Within B3LYP-D4/C-PCM with 12 explicit outer waters, [VO2F2(OH)]2- (solvent: water) (trigonal-bipyramidal geometry, singlet state) is found to have an av. V–F bond distance of 1.938 Å, a mean distance from vanadium to its oxo oxygen atoms of 1.636 Å, a mean V–O(hydroxo) distance of 1.902 Å, a H-bond count with outer waters (solute as donor) of 1 and a number of HOH···solute hydrogen bonds from the outer waters of 9.
the neutral complex [VF4(H2O)2] in water (spin-1/2 octahedral complex) was studied in B3LYP-D4/C-PCM with 12 explicit outer waters, where its av. V–F bond distance equals 1.806 Å, its average V–OH₂ bond length equals 2.064 Å, its H-bond count with outer waters (solute as donor) equals 4 and its number of HOH···solute hydrogen bonds from the outer waters equals 3.